Simulation summary

Task: estimate the r2SCAN+rVV10 result for a top Hf atom (originally bonded to 5 F and 1 O) carrying 1 NMe2 (the surface has 1 F fewer) on amorphous HfO2 with 6.7 F per nm² (1.19 nm² cell) (remark: one patch of a glass that a learned potential made; the surface is metastable, as it has a lower form).
Answer: QTAIM charge of the Hf atom 2.75 e, total Bader charge of the ligands -0.55 e, outward relaxation of the Hf atom 0.05 Å, shortest Hf–surface bond length 1.98 Å and number of bonds still linking the Hf atom to the surface 4

Q: What does r2SCAN+rVV10 give for a top Hf atom (originally bonded to 6 F) carrying 1 CH3COO (the surface has 1 F fewer) on HfF4(100) (1.52 nm² supercell)?
A: The QTAIM charge of the Hf atom is 2.92 e, the total Bader charge of the ligands is -0.63 e, the outward relaxation of the Hf atom is 0.02 Å, the shortest Hf–surface bond length is 2.08 Å and the number of bonds still linking the Hf atom to the surface is 5.

Task: estimate the r2SCAN+rVV10 result for a top Hf atom (originally bonded to 6 F) carrying 2 Me2amd (the surface has 2 F fewer; Me2amd = N,N'-dimethylacetamidinate) on HfF4(100) (1.52 nm² supercell) (remark: a state may be metastable).
Answer: QTAIM charge of the Hf atom 2.82 e, total Bader charge of the ligands -1.00 e, outward relaxation of the Hf atom 0.01 Å, shortest Hf–surface bond length 2.06 Å and number of bonds still linking the Hf atom to the surface 5

Q: What does r2SCAN+rVV10 give for a top Hf atom (originally bonded to already come out onto the surface, 6.3 Å from its site, and has 6 F) carrying 1 Me2amd (the surface has 1 F fewer; Me2amd = N,N'-dimethylacetamidinate) on fluorinated m-HfO2(-111) with 18.3 F/nm² (with surface reconstruction, 1.31 nm² surface cell) (remark: the surface has many rebuilt forms, and lower ones may exist; the surface is metastable, as it has a lower form)?
A: The QTAIM charge of the Hf atom is 2.75 e, the total Bader charge of the ligands is -0.42 e, the outward relaxation of the Hf atom is -0.64 Å, the shortest Hf–surface bond length is 2.14 Å and the number of bonds still linking the Hf atom to the surface is 4.